DFT results

We ran r²SCAN on Al migration by the interstitial mechanism in anatase TiO2 in I41/amd (path: the lowest for long-range travel, charge +3) (remark: not checked against measurements) and found that its energy barrier to migration with the cell volume changed hydrostatically by -1.5% is 1.090 eV, its energy barrier to migration with the cell volume changed hydrostatically by +1.5% is 1.114 eV, its migration energy at -2% biaxial strain in the (001) plane is 1.161 eV, its migration energy at +2% biaxial strain in the (001) plane is 1.082 eV, its migration energy at -1% strain under uniaxial stress along [100], most favorable orientation is 1.066 eV and its migration energy at +1% strain under uniaxial stress along [100], most favorable orientation is 1.050 eV.
When a surface Mo atom (bonded to O and 10 Mo, and to C of the adsorbate; 1.1 Å below the adsorbate-free surface's top heavy atom; one of 2 alike) beside reacted HfCp2Me2 (split into C11H13Hf (on O) and CH3 (on Mo)) on O-covered Mo(110) (0.50 ML, threefold sites, 2×1) (coverage 0.89 × 10¹⁴ cm⁻²) is calculated with r²SCAN on r²SCAN+rVV10 geometries (remark: other products may be lower), the ground-state Bader charge of Mo is 0.56 e and the Bader charge on Mo in the core-hole state, including the charge of the hole is 0.10 e.
When the 12 O atoms (those within 4 Å of the defect) at interstitial H (charge -1; as H on metal; nearest metals In at 1.8 Å, In at 2.9 Å, Zn at 3.3 Å, In at 3.4 Å and Zn at 3.5 Å) in low-density amorphous InGaZnO4 (5.24 g/cm³) is calculated with r²SCAN (remark: not checked against measurements; a learned potential made the glass; usually not the lowest form at this charge; without the cell's charged background, about 0.2 eV higher per unit of positive charge), the average O 1s XPS binding-energy shift (initial-state approximation, referenced to the same atoms without the defect) is -0.23 eV.
When an inhibitor layer of dichlorodimethylsilane (bound by SiMe2Cl2 → SiC2H5Cl2* + ½ H2) on pristine Ru(0001) (slab cell with a surface area of 1.57 nm²) is calculated with RPBE//r²SCAN+rVV10 (remark: r2SCAN+rVV10 missed its lab check on layers' densities and losses), the reaction energy per added molecule from 0 to 0.6 per nm² is 0.83 eV.
We ran r²SCAN+rVV10 on rutile TiO2 with 1 Ca for Ti and 1 O vacancy in 12 formula units (lowest arrangement found, stress-free, space group Pm, the ideal rutile cell's axes a ≤ b) (remark: this method missed its lab check; the rutile cell is partly reconstructed; the rutile cell can't hold a distortion that may lower it; functionals disagree on whether it's polar; the cell is polar, so this may be a frozen ferroelectric's response; undoped rutile TiO2 comes out much too soft) and found that its frequency of the soft mode polarized along a is 69 1/cm, its soft-mode frequency along the b axis is 69 1/cm, its soft-mode wavenumber along c is 39 1/cm, its relative contribution of the soft mode to the lattice dielectric constant along a is 0.16, its fraction of the b-axis ionic permittivity due to the soft mode is 0.16 and its proportion of the ionic dielectric response along c arising from the soft phonon is 0.78.
We ran r²SCAN+rVV10 on bare Cu(111) following sulfur adsorption, 18.2 × 10¹⁴ cm⁻² S added (A = 0.66 nm² per surface cell) (remark: a rebuilt layer, which a real surface needn't reach) and found that its average Bader charge, before surface modification, on surface Cu atoms that receive 1 added S is 0.02 e, its ⟨q_Bader⟩ after modification, surface Cu coordinated by 1 added S is 0.13 e, its initial mean bond distance to back-bonded Cu neighbors, intact bonds, for surface Cu that takes up 1 added S is 2.515 Å and its post-modification average Cu–Cu back-bond distance (unbroken bonds) at surface Cu sites with 1 added S is 2.537 Å.
When substitutional As at the Al site 4.9 Å below the Al/Sc-terminated Al3Sc(111) surface is calculated with rev-vdW-DF2, the height of As relative to the top atomic plane of the clean surface is -4.94 Å, the As offset from the lattice site is 0.03 Å, the shortest As–Sc distance is 2.77 Å, the shortest As–Al distance is 2.96 Å, the QTAIM charge of As is -1.38 e and the largest host-lattice atomic displacement u_max is 0.13 Å.
When the reaction SiCl2F* → SiCl2* + F* on Ru/Si-terminated CsCl-type RuSi(110) is calculated with harmonic transition-state theory on r²SCAN+rVV10//rev-vdW-DF2 (remark: the same calculation in rev-vdW-DF2 missed its lab check on barriers), the log10 of the forward rate coefficient in s⁻¹ at 200 °C is -0.6, the log10 of the forward rate coefficient in s⁻¹ at 300 °C is 1.7, the log10 of the forward rate coefficient in s⁻¹ at 400 °C is 3.3 and the log₁₀(k_−1/s⁻¹), reverse step, per site with θ = 1 for each reacting adsorbate, T = 300 °C is 8.8.
When a vacuum-separated HfO2 (100) slab containing 8 cation planes and constructed from the tetragonal structure (space group P42/nmc) (indices in the a, b, c = 3.6, 3.6, 5.2 Å setting, adsorbate-free) is calculated with PBEsol on r²SCAN+rVV10 geometries (remark: not checked against measurements), the E(parent bulk) − E(monoclinic P21/c bulk) is 134.8 meV per cation.
When the gas-phase dissociation ZrCl3(NEt2)⁺ → ZrCl3⁺ + NEt2 is calculated with ωB97M-V//ωB97X-D3(BJ) (remark: not checked against measurements), the energy of dissociation at 0 K is 3.38 eV.
When gaseous SnCl3(OCH2CF3) (name: trichloro(2,2,2-trifluoroethoxo)tin) is calculated with ωB97M-V//ωB97X-D3(BJ), the energy change on structural relaxation of the cation after vertical ionization is -0.83 eV and the ΔE_relax (anion, neutral geometry → anion geometry) is -1.41 eV.
When the reaction WO(CH3)Cl3* → WOCl3* + CH3* on W(110) is calculated with harmonic transition-state theory on rev-vdW-DF2 (remark: this method missed its lab check on barriers; no saddle, as the path falls straight to the products; further bonds break past the saddle), the log10 of the forward rate coefficient in s⁻¹ at 200 °C is 12.0, the log10 of the forward rate coefficient in s⁻¹ at 300 °C is 12.3, the log10 of the forward rate coefficient in s⁻¹ at 400 °C is 12.4 and the log₁₀(k_−1/s⁻¹), reverse step, per site with θ = 1 for each reacting adsorbate, T = 300 °C is 2.0.
We ran LAK ΔSCF on r²SCAN geometries on an N atom (bonded to 5 Ti at 2.12 to 2.23 Å and 1 Hf at 2.16 Å; 2.9 Å from the defect's centre; in the electrode's outer plane) at an N vacancy (in the electrode's outer plane) in a stack of amorphous HfO2 sandwiched between TiN(001) electrodes (remark: atoms' shifts narrowly missed their lab check; one small model of the interface; the stack has a lower, rebuilt form) and found that its N 1s core-level shift relative to the same atom in the defect-free structure is 0.21 eV.
When an O atom (neighbours Ga at 1.93 Å (which has 5 O), In at 2.09 Å (5 O), In at 2.13 Å (4 O), In at 2.50 Å (7 O)) in amorphous indium gallium zinc oxide with an atomic ratio of In:Ga:Zn = 10:1:1 (melt-quench model no. 3, without defects, 1 eV smearing, energy calibration from the experimental ZnO peak position) is calculated with r²SCAN with a full core hole (remark: not checked against measurements; a learned potential made the glass), the O K-edge XAS peak cross-section (1st of 2 peaks) is 1.28 Mb and the σ_abs at O K-edge peak 2 of 2 is 0.58 Mb.
When the reaction O-H* + Ta(NMe2)5 → O-Ta(NMe2)4* + HNMe2 (Ta(NMe2)5 = pentakis(dimethylamido)tantalum) at a full inhibitor layer of (dimethylamino)trimethylsilane (bound by SiMe3(NMe2) + H* → SiC3H9* + C2H7N; 2.8 per nm²) on amorphous SiO2 with 4.1×10¹⁴ OH/cm² (slab cell with a surface area of 1.45 nm²) is calculated with ωB97M-V//r²SCAN+rVV10 (remark: not checked against measurements; a higher saddle may lie on the way; one patch of a glass that a learned potential made; the slab has a lower form), the E_TS − E(separated reactants) is 2.03 eV, the activation energy E_a referenced to the adsorbed state is 2.79 eV and the ΔE‡ shift of the TS level by the inhibitor (inhibited − uninhibited, best site on each) is 3.18 eV.
When the gas-phase reaction BH2N(C(CH3)(NCH3))(CH3) → BHN(C(CH3)(NCH3))(CH3) + H is calculated with r²SCAN-D4//PBE0-D3(BJ) (remark: not checked against measurements), the ΔH_r(T = 298 K) is 343.3 kJ/mol.